{"formula": "α-cristobalite SiO2(101) surface with 4.9 single silanol groups per nm²", "case": "band of the bend of OH bonded to Hf (2 modes per cell) at the reacting site before the step Hf-O-H* + Hf(NMe2)4 → Hf-O-Hf(NMe2)3* + HNMe2 (earlier: HfCl4 binds at O-H and loses Cl as HCl, then H2O replaces the grafted group's Cl with OH, releasing HCl (three times)), 1.6 nm² cell", "xc": "PBEsol", "remark": "such values missed their lab check in r2SCAN+rVV10; less sure, as it couples to atoms that were held", "mean harmonic wavenumber weighted by IR intensity [1/cm]": 647}